Simulation summary

At the isotropic Eliashberg theory in PBEsol level, Ta2NbGaB4 in P3m1 shows an isotropic Migdal–Eliashberg critical temperature of 0.4 K.

According to isotropic Eliashberg theory in PBEsol, Zr2Pd in I4/mcm has an isotropic Migdal–Eliashberg critical temperature of 5.6 K.

According to DFT-r2SCAN, Ca2Pt2Al in C2/c has a width of the photon-energy range with indefinite permittivity of 0.00 eV, a C*ab of 4, a L* value of 79, an a* (CIE 1976 L*a*b*) of -2, a colour coordinate b* of 4 and a lowest of the three principal plasma energies of 1.83 eV.

At the r²SCAN+rVV10 with independent particles and HSE06's gap, where absorption reaches 1 per μm level, KNb2Cl11 in P-1 shows an absorption onset (α = 1 μm⁻¹) of 3.46 eV.

According to r²SCAN+D4, BiSbO2I2 in Pmma has a cell volume per atom of 24 Å3/atom.

According to r²SCAN+rVV10, tetragonal Ba2YCu3O6 in P4/mmm has a net magnetization of 0.0 μB per atom.

According to r²SCAN, of the electrons alone, at long wavelengths, ZrNI in P21/c has a birefringence Δn of 0.480 and a refractive index of 2.418.

According to DFT-r2SCAN, LaCuSn in P63/mmc has a cell volume per atom of 25 Å3/atom.